DFT results

[r2SCAN+rVV10] rhombohedral K4Sc3UTe8 (space group R-3m): heat of formation = -1.41 eV per atom
[r2SCAN+U shifted to the HSE06 gap] orthorhombic MnIn2TeO8 (space group Cmmm): refractive index in the long-wavelength limit = 2.16, clamped-ion dielectric permittivity ε(∞) = 4.68, real refractive index (589 nm) = 2.27, long-wavelength birefringence = 0.256, birefringence at 589 nm = 0.317, direct absorption edge (α = 1 μm⁻¹) = 2.77 eV
[r2SCAN+rVV10] AsO2 (space group P21/m): energy above the ground-state hull = 33 meV atom⁻¹, cohesive energy = 4.17 eV per atom, mass per unit volume = 4.29 g/cm³
[r2SCAN] tetragonal La2TiAu3Al4 (space group P-4m2): minimum gold–aluminum bond distance d_min = 2.58 Å, minimum titanium–aluminum bond distance d_min = 2.68 Å, minimum lanthanum–aluminum bond distance d_min = 3.31 Å